monoclinic Ba$_{2}$HO$_{9}$V$_{3}$ (P2$_{1}$/m) by r²SCAN+U → phonon cutoff frequency 3330 cm-1, ω$_{LO}$,max at Γ 3330 cm-1
tetragonal B$_{2}$Co$_{2}$Tb (I4/mmm) by r²SCAN → phonon cutoff frequency 640 cm-1, centroid of the phonon DOS 344 cm-1, equivalent Debye temperature for the first phonon frequency moment 659 K, width of the largest phonon bandgap 95 cm-1, zero-point vibrational energy 63.9 meV/atom, constant-volume specific heat capacity at 298 K 0.324 J/g·K
monoclinic B$_{4}$BaO$_{12}$Sb$_{2}$ (C2/c) by r²SCAN → phonon cutoff frequency 1469 cm-1, ω$_{LO}$,max at Γ 1463 cm-1, centroid of the phonon DOS 551 cm-1, equivalent Debye temperature for the first phonon frequency moment 1057 K, width of the largest phonon bandgap 167 cm-1, zero-point vibrational energy 102.5 meV/atom
tetragonal Ag$_{2}$O$_{4}$Se (I$\bar{4}$2m) by r²SCAN → phonon cutoff frequency 858 cm-1, ω$_{LO}$,max at Γ 858 cm-1, centroid of the phonon DOS 304 cm-1, equivalent Debye temperature for the first phonon frequency moment 583 K, width of the largest phonon bandgap 337 cm-1, zero-point vibrational energy 56.5 meV/atom